First-principles data

Q: What does LDA give for the point defect Bi$_\text{Sb}$ in orthorhombic Cu$_{3}$SbTe$_{4}$ [Pmn2$_{1}$, #31] (on 1 of 4 sublattice sites) (remark: doubtful: it includes the strain energy of another functional's geometry)?
A: The ΔE$_{sub}$ is -0.1 eV.

Task: estimate the PBEsol result for the point defect Ge$_\text{Al}$ in tetragonal AgZn$_{2}$AlO$_{4}$ [I$\bar{4}$2m, #121] (on 1 of 4 sublattice sites).
Answer: ΔE$_{sub}$ 3.4 eV

Task: estimate the PET-OMat-S (machine-learned potential) result for the point defect Pb$_\text{In}$ in hexagonal Hf$_{6}$FeIn$_{2}$ [P$\bar{6}$2m, #189] (on 1 of 6 sublattice sites).
Answer: ΔE$_{sub}$ 0.2 eV

Task: estimate the r2SCAN result for the point defect Sr$_\text{Ba}$ in orthorhombic Ba$_{2}$LaPd$_{4}$Sn$_{3}$ [C222, #21] (on 1 of 6 sublattice sites).
Answer: ΔE$_{sub}$ 0.0 eV

Q: What does r2SCAN give for Ga substituting for Mg (6-fold site) in Mg2Mo3O8 [P63mc] (1 in 4) (remark: doubtful: this method may have relaxed the cell to another structure than the given one)?
A: The ΔE$_{sub}$ is 2.3 eV.

Task: estimate the HSE06 result for the point defect In$_\text{Bi}$ (9-fold site) in tetragonal Ba$_{10}$Bi$_{4}$O$_{3}$ [I4/mmm, #139] (on 1 of 8 sublattice sites).
Answer: ΔE$_{sub}$ 1.3 eV

Q: What does BEEF-vdW give for the point defect Hf$_\text{Ti}$ in L21 TiPd$_{2}$Al (on 1 of 8 sublattice sites)?
A: The ΔE$_{sub}$ is -0.2 eV.

Q: What does HSE06+D3(BJ) give for the point defect Sb$_\text{S}$ in 2H-TaS$_{2}$ [P6$_{3}$/mmc, #194] (on 1 of 16 sublattice sites) (remark: doubtful: it includes the strain energy of another functional's geometry)?
A: The ΔE$_{sub}$ is 2.4 eV.

Task: estimate the MACE-MPA-0 (machine-learned potential) result for the point defect Pb$_\text{In}$ (site 3 of 3) in monoclinic ordered In$_{0.5}$Al$_{0.5}$P [Pm, #6] (on 1 of 6 sublattice sites).
Answer: ΔE$_{sub}$ 1.4 eV

Q: What does r2SCAN+SOC give for Rh substituting for Pt in Pt [I4/mmm] (1 in 32) (remark: doubtful: it includes the strain energy of another functional's geometry)?
A: The ΔE$_{sub}$ is 0.1 eV.

Q: What does PET-OMAD-S (machine-learned potential) give for the point defect Se$_\text{Te}$ (site 4 of 4) in orthorhombic NbMo$_{2}$ReTe$_{8}$ [Pmm2, #25] (on 1 of 32 sublattice sites) (remark: doubtful: it includes the strain energy of another functional's geometry)?
A: The ΔE$_{sub}$ is -0.6 eV.

Q: What does PET-OMAD-S (machine-learned potential) give for the point defect Na$_\text{K}$ in hexagonal K$_{2}$HfH$_{6}$ [P$\bar{6}$2m, #189] (on 1 of 12 sublattice sites)?
A: The ΔE$_{sub}$ is 0.3 eV.

Q: What does PBEsol give for the point defect In$_\text{Al}$ in hexagonal Ni$_{2}$Cu$_{3}$Al$_{3}$ [P$\bar{6}$2m, #189] (on 1 of 9 sublattice sites)?
A: The ΔE$_{sub}$ is 1.2 eV.

Q: What does BEEF-vdW give for the point defect Cd$_\text{Sc}$ (site 2 of 2) in tetragonal Sc$_{3}$ZrGa$_{12}$ [P4/mmm, #123] (on 1 of 6 sublattice sites) (remark: doubtful: it includes the strain energy of another functional's geometry)?
A: The ΔE$_{sub}$ is 2.8 eV.

Q: What does PET-OMat-S+D3(BJ) (machine-learned potential) give for Ga substituting for Zn (site 2 of 4) in CdHg3Zn4S8 [P3m1] (1 in 12)?
A: The ΔE$_{sub}$ is 0.7 eV.

Task: estimate the r2SCAN result for the point defect Ag$_\text{Pt}$ in tetragonal SrPtAl$_{6}$ [P4/mmm, #123] (on 1 of 4 sublattice sites).
Answer: ΔE$_{sub}$ 2.9 eV